Simulation summary

| Formula | Symmetry | Case | experiment | Method | Remark | Result |
|---|---|---|---|---|---|---|
| Mn2SeTe | P2/m | -1.5% uniaxial strain along [001] | - | PET-OMat-S (machine-learned potential) | - | atomic volume 22.1 Å³ per atom |
| Co$_{2}$Ni$_{3}$Si$_{10}$ | #71 | (001) in-plane biaxial strain of +2% | - | GFN1-xTB (tight binding) | - | strain energy 4.818 meV atom⁻¹; average in-plane stress (tensile positive) 2.705 GPa |
| α-quartz SiO2 | P3221 | +3.6% biaxial strain in the (0001) plane | unstrained SiO2 (quartz (amethyst), P3121): size of the birefringence = 0.009 (single crystal); unstrained SiO2 (quartz, P3121): refractive index = 1.54 (natural); unstrained SiO2 (α-quartz, P3121): electronic permittivity = 2.4 | DFT-LDA | - | direction-averaged optical dielectric constant 2.408; polarization-averaged long-wavelength refractive index 1.552; n$_{e}$ − n$_{o}$ -0.003 |
| Rb2CaH2Cl2 | P4/mmm | on the lattice of K2CaH2Cl2 | - | PBE+D3(BJ) | - | average nearest-neighbor distance 2.634 Å; average distance from the Rb site to its 8 nearest neighbors 3.167 Å |
| Mg$_{2}$TiGeO$_{6}$ | #146 | (10$\bar{1}$0) in-plane biaxial strain of -0.8% | - | GGA-PBE | - | atomic volume 10.2 Å³ per atom |
| ScHf$_{5}$ | #189 | - | - | GGA-PBE | - | atomic volume 22.8 Å³ per atom |
| Ni | #194 | NM calculation | - | GGA-PBE | - | density of states at the Fermi level 3.771 states/eV per atom; mean carrier speed at the Fermi energy 1.259 10⁵ m/s |
| ordered CuMnAs$_{0.5}$Sb$_{0.5}$ | #99 | +1.2% uniaxial strain parallel to [001] | - | GGA-PBEsol | not the ground state | unit-cell parameter a 3.773 Å; unit-cell edge length c 6.398 Å; volumetric mass density 7.907 g/cm3; average nearest-neighbor distance 2.542 Å; minimum distance from Mn to its nearest neighbors 2.442 Å; distance from manganese to the furthest atom in its first coordination sphere 2.923 Å |
| RbMg4LaAs4 | P2/m | - | - | MACE-MPA-0 (machine-learned potential) | - | Hill shear modulus 29.12 GPa; E$_{Hill}$ 72.76 GPa |
| ordered NbAs$_{0.25}$P$_{0.75}$ | #9 | ordered Cc structure with 38% unlike-atom pairs | - | GGA-PBEsol | doubtful: it includes the strain energy of another functional's geometry | energy relative to the C2 ordering -5.137 meV atom⁻¹ |
| chalcopyrite CuAlS$_{2}$ | - | +1.5% uniaxial strain parallel to [100] | unstrained CuAlS2 (chalcopyrite, I-42d): band gap = 3.5 eV (direct) | PBE+D3(BJ) | - | theoretical minimum direct band gap 1.482 eV |
| ordered TiSi$_{0.5}$Ge$_{0.5}$ | #47 | - | - | PET-MAD-S 1.6 (machine-learned potential) | - | lowest Γ-point phonon frequency excluding acoustic modes (imaginary reported as negative) 98.54 1/cm |
| Mg3As2 | Pn-3m | on the lattice of Mg3P2 | - | GGA-PBEsol | - | average nearest-neighbor distance 2.590 Å; average distance from the As site to its 6 nearest neighbors 2.590 Å |
| Ga$_{2}$AlP$_{3}$ | #36 | ordered Cmc21 structure with 44% unlike-atom pairs | - | GGA-PBE | - | formation energy -0.48 eV atom⁻¹ |
| TiSi$_{2}$O$_{6}$ | #21 | - | - | SCAN | doubtful: it includes the strain energy of another functional's geometry | formation energy -3.12 eV atom⁻¹ |
| Mo$_{2}$ZrVSe$_{8}$ | #164 | - | - | HSEsol | - | theoretical E$_{gap}$ 0.00 eV |
| ordered Sn$_{0.5}$Si$_{0.5}$O$_{2}$ | #109 | - | - | MACE-MPA-0+D3(BJ) (machine-learned potential) | - | atomic volume 10.1 Å³ per atom |
| ZrMoCSi | #160 | - | - | LAK | - | N(E) within ~0.2 eV of E$_{F}$ 0.263 states/eV per atom; mean carrier speed at the Fermi energy 3.112 10⁵ m/s |
| ZrSiO4 | P21212 | - | ZrSiO4 (zircon, I41/amd): density = 4.6 g/cm³ (298 K) | GGA-PBEsol | - | volumetric mass density 5.066 g/cm3; average nearest-neighbor distance 1.816 Å; unit-cell parameter a 4.503 Å; b 4.932 Å; unit-cell edge length c 5.411 Å; average distance from the Zr site to its 6 nearest neighbors 2.076 Å |
| GdCo$_{12}$C$_{6}$ | #166 | - | - | PBE+U | - | unit-cell parameter a 9.299 Å; unit-cell edge length c 7.262 Å |
| LaPbAlTiO$_{6}$ | #131 | (001) in-plane biaxial strain of -2% | - | PET-MAD-S 1.6 (machine-learned potential) | - | atomic volume 11.2 Å³ per atom |
| Mg$_{2}$SnSe$_{3}$ | #71 | - | - | r²SCAN | without LO-TO splitting | maximum zone-center phonon frequency (no LO-TO splitting) 238 1/cm |
| ordered In$_{0.4}$Ga$_{0.6}$P$_{0.6}$As$_{0.4}$ | #8 | (100)-plane biaxial strain: -2.25%, cell clamped out of plane | - | PET-OMAD-S+D3(BJ) (machine-learned potential) | - | strain energy 12.88 meV atom⁻¹; average in-plane stress (tensile positive) -4.272 GPa |
| BN | #42 | -3% strain along the [010] axis, no transverse cell relaxation | - | r²SCAN+rVV10 | - | m$_{h}$* (harmonic average over directions) 0.921 m0; strain energy 1.639 meV atom⁻¹; stress along the uniaxial loading direction (positive for tension) -1.475 GPa |